Computed values

HSE06 hybrid DFT gives a Ni_Si center in MnV₅Si₂ (P4̄m2, No. 115) (site fraction 1/8) a substitution energy of 2.75 eV. r2SCAN meta-GGA predicts that a Hg_Cd center in CdMg₂Se₂Te (Cm, No. 8) (site fraction 1/6) has a substitution energy of 0.94 eV.